When the strontium lanthanum ruthenium oxide Sr2LaRuO6 (space group R-3, no. 148) ((11-20) plane strained biaxially by +1.5%) is calculated with PBE, the c is 14.42 Å, the ρ_calc is 5.532 g/cc, the ⟨dNN⟩ is 2.133 Å, the min. O–1NN distance is 1.979 Å, the longest O–neighbour distance in the first coordination sphere is 1.996 Å and the lattice strain Δd/d0 of the (11-20) planes is -1.306 %.

We ran PBE on the strontium hafnium ruthenium oxide Sr2HfRuO6 (space group I4/m, no. 87) ((100) plane strained biaxially by +2%) and found that its c is 8.294 Å, its ρ_calc is 6.801 g/cc, its ⟨dNN⟩ is 2.151 Å, its min. Sr–1NN distance is 2.663 Å, its longest Sr–neighbour distance in the first coordination sphere is 3.134 Å and its lattice strain Δd/d0 of the (100) planes is -1.631 %.

When InB5N5P (space group Cm, no. 8) is calculated with PBE+D3(BJ) (remark: doubtful), the c is 10.13 Å.

We ran PBEsol on intermetallic Cu3Au3Sn2 (space group P-6m2, no. 187) ((10-10) plane strained biaxially by +0.8%) and found that its c is 4.276 Å, its ρ_calc is 12.71 g/cc, its ⟨dNN⟩ is 2.734 Å, its min. Au–1NN distance is 2.722 Å, its longest Au–neighbour distance in the first coordination sphere is 3.227 Å and its lattice strain Δd/d0 of the (10-10) planes is -1.544 %.